| Compound | Case | Theory | Remark | Si 2p binding energy shift relative to the average inside the Si layer [eV] | Initial-state Si 2p core-level shift with respect to the average line position in the Si interior [eV] | Si 2p binding-energy shift due to final-state effects (reference: average line inside the silicon) [eV] |
|---|---|---|---|---|---|---|
| SiO2 on Si(001) under 1.5% biaxial tension | Si atom (bonded to 4 O at 1.60 to 1.62 Å; 6.0 Å into the amorphous SiO2 from the interface) in a stack | PBEsol ΔSCF on HSE06 geometries | atoms' shifts narrowly missed their lab check; one small model of the interface; the frozen core made Si's shifts 12% too large in test molecules; includes this model's interface dipole | 3.80 | 1.35 | 2.45 |